First-principles data

1. amorphous Ga-Zn oxide (Ga:Zn = 1:5), Zn atom (bonded to 5 O; 2.64 Å from the defect) at interstitial H (charge +1; as a hydroxyl; nearest metals Zn at 2.4 Å, Zn at 2.5 Å, Zn at 2.5 Å, Zn at 2.6 Å and Zn at 2.8 Å): LAK on r²SCAN geometries (remark: such values missed their lab check; a learned potential made the glass; includes a lasting rearrangement of the glass) ⁶⁷Zn quadrupolar coupling constant C_Q 10.6 MHz